Simulation summary

gas-phase dissociative electron attachment e⁻ + GaMe2(NSi2H6) → GaMe2⁻ + NSi2H6 | B2GP-PLYP-D3(BJ)//ωB97X-D3(BJ) (remark: not checked against measurements) | thermodynamic threshold energy at 0 K 3.50 eV
aqueous cleavage of the Si-O bond of Si(OH)2-O in the ring Si(OH)2O(Si(OH)2O)3 (a cluster model of SiO2) by HF, 3 extra explicit H2O, [etchant] = 1 M, associative pathway | PBE0-D3(BJ)/SMD//B3LYP-D4 (remark: this method missed its lab check) | Gibbs free energy of the reactant complex relative to the separated reactants at 25 °C -1.2 kJ mol⁻¹ | relative Gibbs energy of TS1 (Si-F bond forming and H transfer, 25 °C, separated reactants taken as zero) 54.0 kJ mol⁻¹ | ΔG of the first intermediate (adduct) vs. separated reactants at 25 °C 16.3 kJ mol⁻¹ | ΔG(separated reactants → adduct Int2) at 25 °C 32.9 kJ mol⁻¹ | G<sub>rel</sub> of the 3rd intermediate (adduct, T = 25 °C, zero at isolated reactants) 30.1 kJ mol⁻¹ | ΔG(TS4) vs. separated reactants (Si–O cleavage, 25 °C) 33.8 kJ mol⁻¹
gaseous SiCl3(NMe2), name: trichloro(dimethylamino)silane | r2SCAN-D4//ωB97X-D3(BJ) (remark: not checked against measurements) | ionisation energy (vertical) 8.86 eV | adiabatic ionization energy 8.28 eV | AEA 0.39 eV | anion VDE 2.40 eV
amorphous SiBCN with 8 at.% H (Si<sub>28</sub>B<sub>24</sub>N<sub>54</sub>C<sub>8</sub>H<sub>10</sub> model), reaction Si-N + H2 → Si-H + H-N of one molecule with one Si-N bond, one typical site with d(Si–N) = 1.77 Å, CN(attacked Si) = 4 N, CN(leaving N) = 1 B + 2 Si, angles at N = 110° and 130° to this bond | rev-vdW-DF2 on r2SCAN+rVV10 geometries (remark: barely checked against measurements; the glass is a bond-switching model; this glass's gap and easiest reactions may be those of defects; probably about 0.2 eV too low, to judge by coupled cluster on molecules; the highest of 2 saddles; the attacked bond doesn't fully break) | saddle-point energy (isolated molecule + pristine glass taken as zero) 2.79 eV | barrier to reaction from the molecule's energetically most favourable state beside the bond 2.98 eV
reaction CO* → C* + O* on Si-terminated tetragonal MoSi2(112) | harmonic transition-state theory on r2SCAN+rVV10//rev-vdW-DF2 (remark: the same calculation in rev-vdW-DF2 missed its lab check on barriers; the surface itself rearranges) | lg(k<sub>fwd</sub>/s⁻¹) at 200 °C 5.6 | lg(k<sub>fwd</sub>/s⁻¹) at 300 °C 6.7 | lg(k<sub>fwd</sub>/s⁻¹) at 400 °C 7.5 | log10 of the reverse rate constant in s⁻¹ at 300 °C, per site at unit coverages 1.1 | log10 of the probability of reaction per surface impingement from the gas at 300 °C -3.4
polar orthorhombic Pca21 phase of HfO<sub>2</sub> in which aluminum replaces 12.5% of the cations, filling consecutive cation planes normal to c one at a time, and 3.12% of the oxygen atoms are removed for charge balance, zero stress, Hf<sub>28</sub>Al<sub>4</sub>O<sub>62</sub> supercell, single domain, axis 1 ∥ long axis, axis 3 ∥ P (fluorite reference) | r2SCAN+rVV10 (remark: not checked against measurements) | C<sub>44</sub> 68 GPa | C<sub>55</sub> 46 GPa | C<sub>66</sub> 103 GPa
reaction C2* → 2 C* on Si/Ti-terminated C54-TiSi2(131) (axes a < b < c) | harmonic transition-state theory on r2SCAN+rVV10//rev-vdW-DF2 (remark: the same calculation in rev-vdW-DF2 missed its lab check on barriers; the saddle has no imaginary mode on a rigid slab; the surface itself rearranges; a much lower path may exist) | lg(k<sub>fwd</sub>/s⁻¹) at 200 °C -5.9 | lg(k<sub>fwd</sub>/s⁻¹) at 300 °C -2.6 | lg(k<sub>fwd</sub>/s⁻¹) at 400 °C -0.2
copper dialuminide (CuAl<sub>2</sub>) (space group I4/mcm), helium trapped by the aluminum vacancy, helium with 9 Al and 4 Cu in its coordination shell | PBEsol on rescaled r2SCAN geometries (remark: not checked against measurements) | binding energy of interstitial helium to the vacancy excluding ZPE (positive for attraction) 1.42 eV | zero-point-corrected vacancy binding energy E<sub>bind</sub> of interstitial He (ZPE from r2SCAN, positive when binding is favorable) 1.42 eV
MnP-type PtSi(010)–O–MnP-type PtSi(010) junction with 3 O atoms per nm², bottom-to-top order, close-packed directions parallel | PBEsol with spin–orbit coupling + Landauer transport (remark: the same calculation in r2SCAN missed its lab check on sharp joins of pure metals; an idealized interface; a lower structure may exist) | specific resistance 2.40 fΩ m² | 1 − T̄ (T̄ = mean electron transmission probability) 49.1 % | ballistic Landauer conductance per unit area 0.2045 ×10¹⁵ S/m²
Cu (space group Fm-3m), cleavage through a sheet of Ir on Cu sites in the (111) plane, 4.52 Ir per nm² or 1 per 4 primitive cells of the plane, neutral cell, cut between atomic planes 2.06 Å apart | r2SCAN | normal traction T<sub>n</sub> at rigid opening δ = 0.25 Å 21.3 GPa | normal traction T<sub>n</sub> at rigid opening δ = 0.45 Å 24.9 GPa | normal traction T<sub>n</sub> at rigid opening δ = 0.65 Å 23.5 GPa | normal traction T<sub>n</sub> at rigid opening δ = 0.9 Å 19.2 GPa | normal traction T<sub>n</sub> at rigid opening δ = 1.4 Å 11.0 GPa | normal traction T<sub>n</sub> at rigid opening δ = 2.2 Å 3.86 GPa
(Zn, Zr)-codoped w-GaN with Zn on 8.33% and Zr on 8.33% of cation sites, relaxed lattice parameters and positions (zero stress), one Ga<sub>40</sub>Zn<sub>4</sub>Zr<sub>4</sub>N<sub>48</sub> SQS, no configurational averaging | r2SCAN+rVV10 | mean BEC of Ga perpendicular to c 2.68 e | mean Z*<sub>33</sub> of Ga (3 ∥ c) 2.80 e | mean BEC of Zn perpendicular to c 1.92 e | mean Z*<sub>33</sub> of Zn (3 ∥ c) 2.11 e | mean BEC of Zr perpendicular to c 3.83 e | mean Z*<sub>33</sub> of Zr (3 ∥ c) 4.44 e
gas-phase reaction [Ta(OH)5]2 → 2 Ta(OH)5 | ωB97M-V//PBE0-D3(BJ) (remark: not checked against measurements) | dissociation enthalpy (T = 298 K) 150.0 kJ mol⁻¹ | ΔG<sub>r</sub> at 298 K and 1 bar 79 kJ mol⁻¹ | ΔG<sub>r</sub> at 500 K and 1 bar 30 kJ mol⁻¹ | ΔG<sub>r</sub> at 700 K and 1 bar -17 kJ mol⁻¹
a-HfO<sub>2</sub> (6.7 OH/nm²), reaction [C4H10N]* + HfCl4 → Cl* + [C4H10N]HfCl3 at a full inhibitor layer of butylamine (bound by BuNH2 + OH* → C4H10N* + H2O; 4.2 per nm²), surface cell area 1.19 nm², p = 10 Pa | transition-state theory on rev-vdW-DF2//r2SCAN+rVV10 (remark: not checked against measurements; one patch of a glass that a learned potential made; with estimated vibrations) | common logarithm of the net per-site reaction rate in s⁻¹ at 150 °C, competition from other reactions ignored -5.6 | common logarithm of the net per-site reaction rate in s⁻¹ at 250 °C, competition from other reactions ignored -4.9 | common logarithm of the net per-site reaction rate in s⁻¹ at 350 °C, competition from other reactions ignored -4.3
dissociation of adsorbed AlHF<sub>2</sub> into AlHF* and F* on Al-terminated RuAl(100) | harmonic transition-state theory on r2SCAN+rVV10//rev-vdW-DF2 (remark: the same calculation in rev-vdW-DF2 missed its lab check on barriers) | lg(k<sub>fwd</sub>/s⁻¹) at 200 °C 0.2 | lg(k<sub>fwd</sub>/s⁻¹) at 300 °C 2.4 | lg(k<sub>fwd</sub>/s⁻¹) at 400 °C 4.0 | log10 of the reverse rate constant in s⁻¹ at 300 °C, per site at unit coverages 8.8 | log10 of the probability of reaction per surface impingement from the gas at 300 °C 0.0
interstitial N at the coincidence interface of Al-terminated θ-CuAl2(001) with O-terminated α-quartz SiO2(0001), minimum-energy interstitial site, 1 solute atom/1.08 nm², supercell matching 3:5 surface cells, rotation θ = 15°, ε(SiO<sub>2</sub>) = 3.5%, -0.4% | r2SCAN (remark: not checked against measurements; an idealized interface, with no sites tried inside the SiO2; the partner has distorted) | energy of the segregated solute minus that of the solute at an interstitial site in bulk CuAl<sub>2</sub> -0.54 eV
non-crystalline InGaZnO<sub>4</sub> formed by cooling at 270 kelvin per picosecond, O atom (neighbours Ga at 1.82 Å (which has 4 O), In at 2.02 Å (5 O), Zn at 2.05 Å (4 O); 2.55 Å from the defect) at interstitial H (charge -1; as H on metal; nearest metals Zn at 1.7 Å, In at 2.0 Å, Zn at 2.1 Å, Ga at 2.7 Å and Ga at 3.4 Å) | HSE06 on r2SCAN geometries (remark: such values missed their lab check; a learned potential made the glass; usually not the lowest form at this charge) | ¹⁷O QCC (C_Q) 6.04 MHz | quadrupolar asymmetry parameter η<sub>Q</sub> 0.27
tantalum (Ta) (space group Im-3m), C interstitial defect (C<sub>i</sub>), energetically preferred site, surrounded by 6 Ta, C chemical potential set by diamond | PBEsol on rescaled r2SCAN geometries (remark: the same calculation in r2SCAN missed its lab check on heats of solution) | solution energy without ZPE correction -0.90 eV
elementary step H<sub>2</sub>O* + * → OH* + H* on Mo(111) | optB88-vdW//rev-vdW-DF2 (remark: the same calculation in rev-vdW-DF2 missed its lab check) | activation barrier relative to the adsorbed reactant 0.47 eV | apparent activation energy relative to the gas-phase reactant -0.30 eV
amorphous Si<sub>3</sub>N<sub>4</sub> slab terminated by F (4.3 per nm²) and NH (4.3 per nm²), reaction N-H* + Ru(tmm)(CO)3 → N-Ru(CO)3(tmm·H)* (Ru(tmm)(CO)3 = tricarbonyl(trimethylenemethane)ruthenium), surface cell area 1.16 nm², p = 10 Pa | transition-state theory on r2SCAN+rVV10 (remark: this method missed its lab check on sticking probabilities; its edge-sharing tetrahedra may be unusually reactive; one patch of a glass that a learned potential made; the product can fall back, so it assumes a further step that takes 1 s; the saddle may be that of another motion; the slab has a lower form) | common logarithm of the net per-site reaction rate in s⁻¹ at 150 °C, competition from other reactions ignored -10.7 | common logarithm of the net per-site reaction rate in s⁻¹ at 250 °C, competition from other reactions ignored -10.9 | common logarithm of the net per-site reaction rate in s⁻¹ at 350 °C, competition from other reactions ignored -11.3 | common logarithm of the net per-site reaction rate in s⁻¹ at 450 °C, competition from other reactions ignored -11.6
the Σ65 (740)[001] symmetric tilt grain boundary in diamond-cubic Si | r2SCAN (remark: not checked against measurements) | work of separation W<sub>sep</sub> to relaxed, clean crystal surfaces 2.63 J/m² | bulk W<sub>sep</sub> on the GB planes 3.29 J/m²
a-SiCN:H with 39 at.% H (modeled as Si<sub>36</sub>N<sub>22</sub>C<sub>28</sub>H<sub>54</sub>), reaction Si-H + HCl → Si-Cl + H2 of one molecule with one Si-H bond, local environment of one 1.5 Å bond selected for an energetically low transition state: target Si linked to 1 H, 2 N and 1 C, outgoing H to 1 Si | r2SCAN+rVV10 (remark: this method missed its lab check on reaction energies; the glass is a bond-switching model) | reaction energy (relative to the gas-phase molecule and pristine glass, by-product in the gas phase, negative if exothermic) -0.85 eV
the reaction BH2F* → BHF* + H* on Ru(0001) | rev-vdW-DF2 (remark: this method missed its lab check; a reactant or product has no intact minimum) | apparent activation energy relative to the gas-phase reactant -2.12 eV
O-enriched TiN(001)/a-HfO<sub>2</sub>/TiN(001) stack (+5.2 O/nm²) | HSE06 (remark: one small model of the interface) | Bader electrons gained by the electrode per unit interface area -5.50 per nm²
Langmuir–Hinshelwood step cyclo[CH(O)CH<sub>2</sub>CH<sub>2</sub>CHCHCH<sub>2</sub>CH<sub>2</sub>CH](a) + O(a) → cyclo[CCH<sub>2</sub>CH<sub>2</sub>CH(O)CHCH<sub>2</sub>CH<sub>2</sub>CH](a) + OH(a) over Rh(111) | optB88-vdW//rev-vdW-DF2 (remark: not checked against measurements) | reaction energy for separately adsorbed reactants and products -0.02 eV
isolated neutral La–W diatomic system, most stable electronic state found, E = 0 for the dissociated atoms | scalar-relativistic ωB97M-V (remark: not checked against measurements) | two-body interaction energy at 0.9 Å separation 493.4 eV | two-body interaction energy at 1 Å separation 307.9 eV
reaction ZrF<sub>3</sub>(OH)(g) + e⁻ → ZrF<sub>3</sub>⁺(g) + OH(g) + 2e⁻ | B2GP-PLYP-D3(BJ)//ωB97X-D3(BJ) (remark: not checked against measurements) | thermodynamic threshold energy at 0 K 13.50 eV
an extra Zn atom in porous organosilicate glass (SiCOH) with two methyl groups to three Si, Fermi level at mid-gap | DD-PBE0 on r2SCAN geometries (remark: not checked against measurements; the glass is a bond-switching model; no lower charge was tried) | preferred charge state 0.00 e
Sn-substituted ZrO<sub>2</sub> with the tetragonal P42/nmc structure and an Sn cation fraction of 25%, relaxed lattice parameters and positions (zero stress), one Zr<sub>24</sub>Sn<sub>8</sub>O<sub>64</sub> SQS, no configurational averaging | PBEsol (remark: not checked against measurements; the tetragonal cell is distorted, and is tetragonal only on average) | average ion-clamped dielectric constant ε<sub>∞</sub> 5.38
reaction Ir(cod)Cp(g) + 7/6 HCHO(g) → Ir(s) + 17/6 CpH(g) + 7/6 H2O(g), cod: 1,5-cyclooctadiene | r2SCAN+rVV10//rev-vdW-DF2 (remark: this method missed its lab check, putting depositions too far uphill) | electronic energy change of the reaction, ΔE 0.06 eV | Gibbs reaction energy at 200 °C, all gases at 1 bar each -1.66 eV | Gibbs reaction energy at 300 °C, all gases at 1 bar each -1.99 eV | Gibbs reaction energy at 400 °C, all gases at 1 bar each -2.32 eV
[1-10] asymmetric tilt boundary Σ9(771)/(-5-57) of fcc Ag | r2SCAN (remark: this method missed its lab check; a lower structure may exist) | grain boundary energy 0.467 J/m² | ΔV/A 0.29 Å
alpha-cristobalite SiO<sub>2</sub> (101) surface carrying 4.9 × 10¹⁴ single silanols/cm², band of the torsion of CH3 bonded to N (3 modes per cell) at the reacting site before the step O-Hf(C5H5)(NMe2)2* → O-HfH(C5H5)(NMe2)* + MeN=CH2 (earlier: HfCp(NMe2)3 binds at O-H and loses NMe2 as HNMe2), cell area 1.6 nm² | PBEsol (remark: not checked against measurements; less sure, as it couples to atoms that were held; rough, from few k-points) | in-plane infrared intensity I<sub>x</sub> + I<sub>y</sub> per cell 150 km/mol
vacancy-compensated N-doped tetragonal ZrO<sub>2</sub> (P42/nmc), with N on 3.12% of anion sites and vacancies on 1.56% of O sites, lattice-matched to the (001) plane of the polar phase at +2% biaxial strain, in its own lowest-energy orientation, Zr<sub>32</sub>O<sub>61</sub>N<sub>2</sub> supercell | r2SCAN (remark: the same calculation in r2SCAN+rVV10 missed its lab check; the tetragonal cell is distorted, and is tetragonal only on average) | mean static dielectric constant at fixed strain 19.3 | strain-clamped static relative permittivity normal to the film, fourfold axis perpendicular to the film normal 21.1 | minimum principal static dielectric constant (clamped, constant strain) 15.2 | intermediate principal low-frequency dielectric constant at constant strain, ionic plus electronic 20.8 | highest principal component of the static clamped-strain permittivity 21.8